First-principles data

Task: estimate the PBEsol result for a neutral Ca interstitial in Ca4MgAg [P4/mmm] (24-atom cell).
Answer: density of electronic states g(E) within roughly 0.4 eV on either side of the Fermi level 0.875 states/eV per atom

Task: estimate the PBEsol result for LiAu₃La₄ [Pmm2, orthorhombic].
Answer: density of electronic states g(E) within roughly 0.4 eV on either side of the Fermi level 1.016 states/eV per atom

Q: What does PBEsol give for a Ba_K center in TcK₂F₆ [P3̄, trigonal] (1 in 6) (remark: doubtful: the average over energy may be far from the value at the Fermi level itself, and can even change the other way)?
A: The density of electronic states g(E) within roughly 0.4 eV on either side of the Fermi level is 0.919 states/eV per atom.

Q: What does HSE06 give for Ir₃Ru [C2/m, monoclinic]?
A: The density of electronic states g(E) within roughly 0.4 eV on either side of the Fermi level is 0.701 states/eV per atom.